Compound	Symmetry	Functional	Calculated electronic band gap [eV]
CaCu3Mn3RuO12	R-3	HSE	0.25